Computed values

Calculations on a HfTiCu(001) slab [No. 129] (10.6 Å film) with optB88-vdW yield a work function of 4.21 eV.

With HSE06 hybrid DFT, we obtain for Ti5Ru4Ga [No. 123] (remark: doubtful: it includes the strain energy of another functional's geometry) an energy of formation of -0.86 eV/atom.

With SOGGA, we obtain for copper replacing iridium in Mg5IrPd4 [No. 123] (1 in 4) (remark: doubtful: it includes the strain energy of another functional's geometry) a substitution energy of 0.06 eV.

Calculations on a Pd8Si2S(110) slab [No. 12] (11.5 Å film) with TM yield a work function of 4.57 eV.

With r2SCAN meta-GGA, we obtain for neutral hydrogen in an interstitial position in Ni5InTe [No. 123] (28-atom cell) a density of states within about 0.4 eV of the Fermi level of 0.592 states/eV per atom.

With WC, we obtain for a MgCd2S3(010) slab [No. 71] (10.7 Å film) (remark: doubtful: it includes the strain energy of another functional's geometry) a surface energy of 0.42 J/m2.

Calculations on a sheet of BiSbSTe2 [Cm] (1 layer) with HSE06@PBE yield a computed band gap of 1.44 eV.

With HSE06 hybrid DFT, we obtain for the (11-20) surface of LiCrSe2 [R-3m] (3.7 Å film) a largest spin moment on one atom of 3.348 μB.